DFT results

| Compound | Symmetry | Theory | Remark | Result |
|---|---|---|---|---|
| tetragonal Ca1 Co1 F6 Fe1 | P42nm, No. 102 | r2SCAN+U and HSE06 | signs depend on the cell's orientation | d15 3.8 pC/N; d31 -0.1 pC/N; d33 0.2 pC/N |
| monoclinic Cd3 S1 Se2 | Cc, No. 9 | r2SCAN+rVV10 and r2SCAN | signs depend on the cell's orientation | d11 4.7 pC/N; d12 -4.7 pC/N; d13 0.0 pC/N; d15 6.3 pC/N; d24 7.0 pC/N; d26 -9.2 pC/N |
| Ca(OH)Cl | P63mc | r²SCAN | signs depend on the cell's orientation | d15 -8.9 pC/N; d31 7.3 pC/N; d33 -22.9 pC/N |
| tetragonal Cu4 Hf1 Se4 | I-42m, No. 121 | r²SCAN | signs depend on the cell's orientation | d14 0.0 pC/N; d36 -2.4 pC/N |